{"compound": "ScGaO3", "space_group": "C2/m", "system": "-3% uniaxial strain along [100]", "method": "PBEsol", "average electron effective mass [m_0]": 0.43}
{"compound": "Tl2SnCl6", "space_group": "Fm-3m", "method": "r2SCAN", "average electron effective mass [m_0]": 0.48}